Formula; Space group; Case; Functional; Result
Al8O5(BO4)(BO3)3 (100) surface; C2/m; O (out of 3 O) termination above O (out of AlO5), half a layer of Al, O, AlO4 (out of AlO5), 2 O (out of 3 O) and B, from the bulk band edges; r2SCAN; ionization potential 8.8 eV
BaRh2Si9 (010) surface; C2/c; half a layer of Si termination above Ba, from the bulk band edges; r2SCAN; ionization potential 4.8 eV
roterbärite (BiCuPdSe3); -; N substituting for Se (NSe), 4a site (0.23, 0.63, 0.91), most favorable growth conditions for the defect; r2SCAN with HSE06 band edges; "formation energy with Fermi level at valence band top (charge +1) 4.06 eV; formation energy with Fermi level at valence band top (charge 0) 3.85 eV; formation energy with Fermi level at valence band top (charge -1) 3.87 eV"
Ca3Ti2O7 (001) surface; I4/mmm; TiO2 termination above Ca, from the bulk band edges; r2SCAN; electron affinity 3.9 eV
Nb2Ru3Ge2 (10-11) surface; R3m; half a layer of Ge termination above Nb, from the bulk band edges; HSE06; ionization potential 4.1 eV
FeGa (02-21) surface; R-3m; Fe termination above Ga; r2SCAN; work function 4.4 eV
ScCuSi (10-10) surface; P-62m; half a layer of Cu termination above Si and, on the other side, half a layer of Cu termination above ScCuSi; r2SCAN; "mean surface energy 1.89 J/m²; mean tensile surface stress averaged over directions 0.8 N/m"
CuAu-type In0.5Ga0.5As (100) surface; -; InAs termination above GaAs, from the bulk band edges; HSE06; electron affinity 4.3 eV